Simulation summary

RPBE//rev-vdW-DF2 predicts that the reaction TiBr4* + Si* → TiBr3* + SiBr* on Si-terminated C54-TiSi2(111) precovered with 8.8 Si per nm² (1.36 nm² cell) has an Ea relative to separately adsorbed reactants of 1.06 eV and a transition-state energy relative to that on the clean surface, both referenced to the gas phase of 1.06 eV.